Calculated properties

Calculations on tetragonal Co3 Fe1 in I4/mmm with r2SCAN yield a DOS within ~0.2 eV of E_F of 0.622 states/eV per atom, a spin polarization ratio near the Fermi energy of -57.94 %, a polycrystalline shear modulus in the Voigt-Reuss-Hill approximation of 66.75 GPa, a Hill-averaged Young's modulus of 180.2 GPa, an elastic stiffness coefficient c11 of 232.6 GPa and an elastic stiffness coefficient c12 of 191.1 GPa.
Calculations on the (11-20) facet of rhombohedral Co1 Fe2 Ni4 in R3m (6.2 Å film) with PBEsol yield a DOS within ~0.2 eV of E_F of 1.264 states/eV per atom, a spin polarization ratio near the Fermi energy of -75.70 % and a maximum spin magnetic moment on a single atom of 2.981 μB.
Calculations on the (010) facet of monoclinic Co4 Ga1 Y4 in C2/m (4.0 Å film) with HSE06 (remark: doubtful) yield a DOS within ~0.2 eV of E_F of 0.656 states/eV per atom.
With r2SCAN, we obtain for the (110) facet of monoclinic C2 N3 Ti8 in C2/m (15.3 Å film) a DOS within ~0.2 eV of E_F of 0.675 states/eV per atom.
With LDA, we obtain for tetragonal Ca1 Co2 Si2 in I4/mmm a DOS within ~0.2 eV of E_F of 0.433 states/eV per atom.
Calculations on hexagonal Al6 Ru1 Si2 in P-62m with WC yield a DOS within ~0.2 eV of E_F of 0.296 states/eV per atom.
With MS-B86bl, we obtain for the (11-20) surface of CuAl3 in R-3m (4.2 Å film) a DOS within ~0.2 eV of E_F of 0.400 states/eV per atom.
Calculations on the (110) facet of orthorhombic In2 Pd1 Zr1 in Cmcm (8.1 Å film) with MS1 yield a DOS within ~0.2 eV of E_F of 0.492 states/eV per atom.
Calculations on the (010) facet of monoclinic Au1 Ca2 Ge2 in C2/m (6.6 Å film) with r2SCAN yield a DOS within ~0.2 eV of E_F of 0.544 states/eV per atom.
With BEEF-vdW, we obtain for the (110) facet of monoclinic Hg1 In4 Te3 in P2/c (11.1 Å film) a DOS within ~0.2 eV of E_F of 0.292 states/eV per atom.
With r2SCAN+D3(BJ)-ATM+SOC, we obtain for a 2D sheet of monoclinic Mo1 Se4 Ta1 in Pm (1 layer) a DOS within ~0.2 eV of E_F of 0.497 states/eV per atom.
Calculations on the (10-10) facet of trigonal As2 S1 Sc3 in P-3m1 (13.1 Å film) with PBEsol yield a DOS within ~0.2 eV of E_F of 0.633 states/eV per atom.
With HISS+SOC, we obtain for the (010) facet of orthorhombic Ni1 P1 Ta1 in Pnma (7.1 Å film) a DOS within ~0.2 eV of E_F of 0.368 states/eV per atom.
Calculations on a thin (010)-oriented layer of Ag5 Cu1 (about 8 Å thick ({11-20} on the underlying hexagonal axes), with Au for the outermost Ag) with HSE06 yield a DOS within ~0.2 eV of E_F of 0.226 states/eV per atom.
Calculations on the (110) facet of tetragonal Co1 Rh1 in I41/amd (5.1 Å film) with r2SCAN yield a DOS within ~0.2 eV of E_F of 0.756 states/eV per atom and a maximum spin magnetic moment on a single atom of 2.248 μB.
Calculations on a thin (110)-oriented layer of Cu4 Pd1 Zn5 (about 8 Å thick) with WC (remark: doubtful) yield a DOS within ~0.2 eV of E_F of 0.409 states/eV per atom.